Simulation summary

Task: estimate the r2SCAN result for FeP4 (C2221) (at 300 K).
Answer: phonon frequency below which 50% of the heat is carried for a grain size of 100 nm 171 cm^-1 and phonon frequency below which 90% of the heat is carried for a grain size of 100 nm 276 cm^-1